Calculated properties

Q: What does r2SCAN+rVV10 give for CsBa$_2$Br$_5$ (I4/mcm, #140)?
A: The density is 4.58 g/cm³, the energy above competing phases is 24 meV/atom and the cohesive energy is 3.99 eV/atom.
When CsBa2Br5 (P21/c) is measured, the density is 4.48 g/cm³ (single crystal, Eu-doped).

Q: What does DD-r2SCANH with spin-orbit coupling give for ZnMoN2 (P63/mmc)?
A: The theoretical band gap is 0.85 eV.

Q: What does r2SCAN+rVV10 give for K$_4$CoNiP$_4$ (C2/m, #12)?
A: The volume is 23.9 Å³/atom.

Q: What does r2SCAN+U+rVV10 give for CoThI6 (R3)?
A: The volume is 40.1 Å³/atom.

Task: estimate the r2SCAN result for HfTa$_7$WCu (P4/nmm, #129).
Answer: formation energy -0.04 eV/atom

Task: estimate the r2SCAN result for MgMnAs (P4/nmm).
Answer: volume 17.3 Å³/atom

Task: estimate the HSE06 result for alpha-CsHF2 (I4/mcm).
Answer: theoretical band gap 8.62 eV

Task: estimate the PBE+U result for Sr$_2$MnO$_3$Cl (P4/nmm, #129) (remark: the magnetic order is undecided).
Answer: largest atomic moment 3.44 μB, magnetisation 0.41 T, size of the spin polarisation at Fermi level 100 % and lead of parallel spins over the best other order 0.0 meV per magnetic atom